DFT results

Cu in Fm-3m, S randomly substituted for Cu, 5.8 per 100 lattice sites by DFT-PBEsol → shortest distance from S to the nearest S 3.02 Å, shortest distance from S to the nearest Cu 2.27 Å, shortest distance from Cu to the nearest Cu 2.44 Å